Computed values

| Crystal | Space group | System | Theory | Remark | Substitutional energy [eV] |
|---|---|---|---|---|---|
| Mn2Co4TlGa | R-3m, #166 | lithium atom occupying a manganese lattice site, substitution level 1/8 | PBE | - | 0.6 |
| lanthanum yttrium oxide | P3m1, #156 | zirconium atom occupying an yttrium lattice site, substitution level 1/6 | vdW-DF-cx | doubtful: it includes the strain energy of another functional's geometry | 2.2 |
| hausmannite (manganese(II,III) oxide) | - | boron atom occupying an oxygen lattice site, substitution level 1/16 | PBE | not the ground state | 4.5 |
| Sc2Ge2Te5 | P-3m1, #164 | indium atom occupying a germanium lattice site, substitution level 1/8 | PBE | doubtful: it includes the strain energy of another functional's geometry | -0.2 |
| Mg6AgIn | P4/mmm, #123 | manganese atom occupying a magnesium lattice site (next to 4 In and 8 Mg), substitution level 1/24 | PET-OMat-S (machine-learned potential) | - | 0.6 |
| L12 Pt3Pb | Pm-3m, #221 | aluminum atom occupying a lead lattice site, substitution level 1/8 | rev-vdW-DF2 | - | -3.0 |
| SiGe | Amm2 | Ga substituting for Si (next to 4 Ge), under -1.2% of biaxial strain in the (100) plane ({110} on the underlying cubic axes), 1 in 16 | rSCAN | doubtful: it includes the strain energy of another functional's geometry | 0.3 |
| Ti2Ag | I4/mmm | Zn substituting for Ag, 1 in 9 | LDA | doubtful: it includes the strain energy of another functional's geometry | -0.2 |
| ordered Ge0.25Sn0.75O2 | Immm, #71 | chlorine atom occupying an oxygen lattice site (site 3 of 3), substitution level 1/16 | r2SCAN | - | 4.4 |
| lanthanum oxide | C2/m, #12 | nitrogen atom occupying an oxygen lattice site (12-fold site), biaxial ε∥ = -4.5% on (11-20), doping level 1/15 | PBEsol | - | 5.4 |
| KLaHf2O6 | I-42m, #121 | scandium atom occupying a lanthanum lattice site, substitution level 1/4 | PBEsol | - | 1.0 |
| B20 rhenium monosilicide | - | manganese atom occupying a rhenium lattice site, substitution level 1/16 | PBEsol | - | -0.3 |